With r2SCAN+rVV10, we obtain for YZrNi4Al2 (P-6m2, hexagonal) a density of states within about 0.2 eV of the Fermi level of 0.691 states/eV per atom.
With DFT-PBEsol, we obtain for Sc2Ir (I4/mmm) a density of states within about 0.2 eV of the Fermi level of 1.010 states/eV per atom, a mean Fermi velocity of 2.981 10⁵ m/s, a shear modulus (Hill average) of 44.68 GPa, a Young's modulus (Hill average) of 114.8 GPa, an elastic constant C11 of 181.6 GPa and an elastic constant C12 of 31.15 GPa.
With DFT-HSE06, we obtain for AuAg2In (Pmmm) a density of states within about 0.2 eV of the Fermi level of 0.243 states/eV per atom and a mean Fermi velocity of 14.00 10⁵ m/s.
With HSE12s, we obtain for Ti3C2N (P-3m1, trigonal) a density of states within about 0.2 eV of the Fermi level of 0.166 states/eV per atom.
With DFT-HSE06, we obtain for ZrAuIn (P63/mmc) a density of states within about 0.2 eV of the Fermi level of 0.274 states/eV per atom.
Calculations on ScTaAg8 (P4/m) with r2SCAN+SOC yield a density of states within about 0.2 eV of the Fermi level of 0.331 states/eV per atom.
Calculations on Ta2CdCl6 (C2/m, monoclinic) with rVV10 (remark: doubtful) yield a density of states within about 0.2 eV of the Fermi level of 0.332 states/eV per atom.
Calculations on Mo2TiTe6 (C2/m) (on the lattice of Zr2TiTe6) with BEEF-vdW yield a density of states within about 0.2 eV of the Fermi level of 0.636 states/eV per atom.
With OFR2, we obtain for YAuSi (P-62m, hexagonal) a density of states within about 0.2 eV of the Fermi level of 0.172 states/eV per atom.
Calculations on Zn4Si (Im-3m, cubic) (in the Au4Si lattice) with r2SCAN+SOC yield a density of states within about 0.2 eV of the Fermi level of 0.312 states/eV per atom.
Calculations on BaRhZn2 (R3m, rhombohedral) with DFT-r2SCAN yield a density of states within about 0.2 eV of the Fermi level of 0.476 states/eV per atom, a mean Fermi velocity of 4.289 10⁵ m/s, a Drude plasma energy (mean over directions) of 3.611 eV, a Drude plasma energy (in the basal plane) of 4.143 eV, a Drude plasma energy (along c) of 2.192 eV and a resistivity times mean free path, ρλ (mean over directions) of 21.91 10⁻¹⁶ Ω m².
With DFT-PBEsol, we obtain for SrLaZr2O6 (I-42m, tetragonal) (in the SrLaTi2O6 lattice) a density of states within about 0.2 eV of the Fermi level of 0.284 states/eV per atom.
With DFT-PBEsol, we obtain for GaGe5 (P-6m2, hexagonal) a density of states within about 0.2 eV of the Fermi level of 0.450 states/eV per atom, a Drude plasma energy (mean over directions) of 11.17 eV, a Drude plasma energy (in the basal plane) of 11.44 eV, a Drude plasma energy (along c) of 10.62 eV, a resistivity times mean free path, ρλ (mean over directions) of 5.558 10⁻¹⁶ Ω m² and a resistivity times mean free path, ρλ (in the basal plane) of 5.297 10⁻¹⁶ Ω m².
With AM05, we obtain for Co2Zn2Ge (P-3m1) (remark: doubtful: the average over energy may be far from the value at the Fermi level itself, and can even change the other way) a density of states within about 0.2 eV of the Fermi level of 0.615 states/eV per atom.
With DFT-HSE06, we obtain for Zr2CSi (Pmn2_1, orthorhombic) a density of states within about 0.2 eV of the Fermi level of 0.220 states/eV per atom.
Calculations on WAu3 (P63/mmc) with r2SCAN+rVV10 yield a density of states within about 0.2 eV of the Fermi level of 0.791 states/eV per atom.
With DFT-r2SCAN, we obtain for ordered MnHgSe0.5Te1.5 (P3m1, trigonal) (remark: not the ground state) a density of states within about 0.2 eV of the Fermi level of 0.040 states/eV per atom, a spin polarisation near the Fermi level of 59.76 % and a largest spin moment on one atom of 4.598 μB.
With DFT-r2SCAN, we obtain for TiWSe2Te2 (P3m1) a density of states within about 0.2 eV of the Fermi level of 0.232 states/eV per atom.
With DFT-r2SCAN, we obtain for Hf2ZnN (R-3m) (+2.4% biaxial strain in the (0001) plane) a density of states within about 0.2 eV of the Fermi level of 0.339 states/eV per atom, a mean Fermi velocity of 5.076 10⁵ m/s, an energy relative to the unstrained cell of 15.94 meV/atom and a mean in-plane stress, positive in tension of 6.922 GPa.
With optB86b-vdW, we obtain for Zr2As (P4/nmm, tetragonal) a density of states within about 0.2 eV of the Fermi level of 0.607 states/eV per atom.
Calculations on Au3AgZn2 (P4/mmm) (on the lattice of Au3AgCu2) with PBEsol+SOC yield a density of states within about 0.2 eV of the Fermi level of 0.301 states/eV per atom.
Calculations on ordered Ga0.75Al0.25As0.25Sb0.75 (P3m1, trigonal) (-3% axial strain along [11-20] at fixed cross-section) with DFT (LDA) yield a density of states within about 0.2 eV of the Fermi level of 0.035 states/eV per atom, an energy relative to the unstrained cell of 8.363 meV/atom and a uniaxial stress, positive in tension of -3.496 GPa.
With DFT-HSE06, we obtain for TaNbGe (Fmmm, orthorhombic) a density of states within about 0.2 eV of the Fermi level of 0.479 states/eV per atom.
With WC+SOC, we obtain for LaSc2S3 (P-3m1, trigonal) a density of states within about 0.2 eV of the Fermi level of 0.537 states/eV per atom.